DFT results

α-quartz SiO2 (P3221), Al on Si's site next to Ge on Si's site, charge -1, atom: Ge with 4 O at 1.70 to 1.76 Å, part of the defect by HSE06 ΔSCF on r²SCAN geometries (remark: such values missed their lab check) => Ge 2p binding energy minus that of germanium substituting for silicon in charge state 0 -1.32 eV
Ge(100)-(2×1) with each dimer carrying OH on one atom and H on the other, OH always on the same side of the row, reaction O-H* + BCl3 → O-BCl2* + HCl (first ligand exchange), 1.28 nm² supercell by rev-vdW-DF2//r²SCAN+rVV10 (remark: not checked against measurements) => precursor-state adsorption energy before reaction (negative = bound) -1.36 eV, ΔE_rxn from the separated reactants to the separated products -0.75 eV, ΔE_rxn from the separated reactants to the adsorbed products, prior to desorption -0.94 eV, desorption energy of the gas-phase product 0.19 eV
V grown pseudomorphically on the clean TiC(100) surface by r²SCAN+rVV10 (remark: this method missed its lab check on wetting) => layer 1 addition energy per atom, relative to the equilibrium bulk metal (negative: wets) 0.73 eV, formation energy per atom of monolayer 2 relative to the unstrained bulk metal -0.17 eV, formation energy per atom of monolayer 3 relative to the unstrained bulk metal -0.14 eV, surface energy change Δγ at 1 ML, with the film metal referenced to its bulk 1.26 J/m², −E_ads per atom for the first monolayer, relative to free atoms (positive = bound) 4.18 eV
koutekite (Cu5As2), r2SCAN-optimized geometry with lattice parameters c < a < b by DFT (r2SCAN) => ρλ along the a axis at constant λ 13.1 ×10⁻¹⁶ Ω m², product of bulk resistivity and electron mean free path for current along b, with constant mean free path 14.3 ×10⁻¹⁶ Ω m², ρλ along the c axis at constant λ 14.6 ×10⁻¹⁶ Ω m², resistivity × mean free path (constant MFP, based on direction-averaged conductivity) 14.0 ×10⁻¹⁶ Ω m²
model native oxide of Cu: Cu2O(100), bridging OH coverage 5.6 per nm², reaction [C4H9O3P]H* + MoCl5 → [C4H9O3P]MoCl4* + HCl at a full inhibitor layer of butylphosphonic acid (bound by BuPO3H2 + OH* → PC4H10O3* + H2O; 5.6 per nm²), less one molecule per cell,, 1.43 nm² slab cell, gas phase at 10 Pa by transition-state theory on optB88-vdW//r²SCAN+rVV10 (remark: not checked against measurements; from a constrained structure, not a true saddle; its electronic state is in doubt; the adsorbed precursor is ionized, so this holds only at about one per cell; the reference layer relaxed to a lower form; the true top may be higher; with estimated vibrations) => log10 of the site-normalised net rate (s⁻¹) at 250 °C, parallel reactions not considered -9.9, log10 of the site-normalised net rate (s⁻¹) at 400 °C, parallel reactions not considered -7.9, log10 of the site-normalised net rate (s⁻¹) at 550 °C, parallel reactions not considered -6.6
gas-phase reaction MeCpH → MeCp + H, MeCpH: 1-methylcyclopentadiene by RPBE//PBE0-D3(BJ) => ΔH_rxn at 298 K 310.5 kJ mol⁻¹
neon–germanium neutral-atom pair in isolation, lowest potential curve found, separated-atom asymptote set to zero by scalar-relativistic r²SCAN (remark: not checked against measurements) => potential energy of interaction with the atoms 1.6 Å apart 3.200 eV, potential energy of interaction with the atoms 1.8 Å apart 1.415 eV, potential energy of interaction with the atoms 2 Å apart 0.615 eV, potential energy of interaction with the atoms 2.2 Å apart 0.249 eV, potential energy of interaction with the atoms 2.4 Å apart 0.086 eV, potential energy of interaction with the atoms 2.6 Å apart 0.016 eV
gas-phase reaction LaCp2(SiH3) → LaCp2 + SiH3 by a collision-limit estimate on ωB97M-V//PBE0-D3(BJ) (remark: not checked against measurements) => common logarithm of an upper bound on the high-pressure-limit rate constant in s⁻¹ at 200 °C -12.0, common logarithm of an upper bound on the high-pressure-limit rate constant in s⁻¹ at 300 °C -6.9, common logarithm of an upper bound on the high-pressure-limit rate constant in s⁻¹ at 400 °C -3.4
amorphous Ga-Zn mixed oxide with a molar Ga-to-Zn ratio of 1:2, Zn atom (bonded to 5 O at 2.07 to 2.39 Å), defect-free quenched configuration #1 by HSE06 on r²SCAN geometries (remark: such values missed their lab check; a learned potential made the glass) => ⁶⁷Zn NQCC (C_Q) 19.9 MHz
clean TiN(100), reaction GaMe3 → GaMe2* + Me* (GaMe3 = trimethylgallium), surface cell area 1.16 nm² by rev-vdW-DF2//r²SCAN+rVV10 (remark: not checked against measurements) => reaction energy before product desorption, relative to the separated reactants -0.52 eV
niobium–palladium neutral-atom pair in isolation, spin-polarized (unrestricted), lowest state found by scalar-relativistic MP2 (remark: less sure, as one determinant describes the pair poorly; unlike r2SCAN's) => net number of unpaired electrons at 1.1 Å 1
AlHI2(a) → AlHI(a) + I(a) on RhAl(110)-Al/Rh by rev-vdW-DF2 (remark: this method missed its lab check; a bond is so stretched that an adsorbate may be little more than its pieces) => activation energy (Ea) relative to the adsorbed reactant state 0.11 eV